DFT results

According to GGA-PBE, TiWC2 (R-3m) has a density of states within about 0.2 eV of the Fermi level of 0.314 states/eV per atom and a mean Fermi velocity of 5.968 10⁵ m/s. At the GGA-PBEsol level, Ba2BiNbO6 (P4/mmm) shows a density of states within about 0.2 eV of the Fermi level of 0.114 states/eV per atom. According to rSCAN, SrInMnO4 (I4mm) (remark: not the ground state) has a density of states within about 0.2 eV of the Fermi level of 0.197 states/eV per atom, a spin polarisation near the Fermi level of 73.30 % and a largest spin moment on one atom of 3.569 μB. At the GGA-PBEsol level, copper (Fd-3m) shows a density of states within about 0.2 eV of the Fermi level of 0.328 states/eV per atom. At the GGA-PBEsol level, HfIn3N4 (Pm-3m) shows a density of states within about 0.2 eV of the Fermi level of 0.266 states/eV per atom. At the LDA level, LaTi2S4I (P4/mmm) (lattice fixed to that of YTi2S4I) shows a density of states within about 0.2 eV of the Fermi level of 0.490 states/eV per atom. At the GGA-PBEsol level, MnFeTe2 (P-3m1) (under biaxial strain of +0.5% in the (0001) plane) shows a density of states within about 0.2 eV of the Fermi level of 0.563 states/eV per atom, a spin polarisation near the Fermi level of 12.30 %, a largest spin moment on one atom of 3.430 μB, an energy relative to the unstrained cell of 0.379 meV/atom and a mean in-plane stress, positive in tension of 0.795 GPa. According to GGA-PBE, TaV3C4 (P-6m2) (lattice fixed to that of TaNb3C4) has a density of states within about 0.2 eV of the Fermi level of 0.754 states/eV per atom.